1. bcc elemental ruthenium: DFT-PBE density 11.80 g/cm³, mean distance to the nearest neighbour 2.644 Å, lattice constant a 3.053 Å, mean distance from the Ru site to its 8 nearest neighbours 2.644 Å; vs measured: Ru (hcp, P63/mmc): density 12.1 g/cm³
2. monoclinic Zr<sub>3</sub>CN<sub>2</sub> in C2/m, +1.8% shear strain between [001] and [010]: DFT-PBE density of states within about 0.4 eV of the Fermi level 0.292 states/eV per atom, energy relative to the unstrained cell 2.024 meV/atom, shear stress 2.834 GPa
3. HfNbO4 in R-3m: SCAN density of states within about 0.2 eV of the Fermi level 0.996 states/eV per atom
4. tetragonal VLi<sub>2</sub>Se<sub>2</sub> in P-4m2, +6.75% shear strain between [001] and [100]: DFT (LDA) density of states within about 0.2 eV of the Fermi level 0.521 states/eV per atom, spin polarisation near the Fermi level 83.03 %, largest spin moment on one atom 2.257 μB
5. monoclinic AlCu<sub>2</sub>ScO<sub>4</sub> in C2/m: r2SCAN0 calculated band gap 4.4 eV
6. cubic gallium monoselenide in F-43m: PBE+D3(BJ) density of states within about 0.2 eV of the Fermi level 0.749 states/eV per atom, mean Fermi velocity 4.108 10⁵ m/s, energy relative to the P63mc structure 380.1 meV/atom
7. cubic Cu<sub>3</sub>Pt in Pm-3m: PW91 lowest optical phonon at the zone centre (negative if imaginary) 132.1 cm⁻¹
8. L10 NiCu in P4/mmm, -1.6% biaxial strain in the (001) plane: DFT-PBEsol lowest optical phonon at the zone centre (negative if imaginary) 193.6 cm⁻¹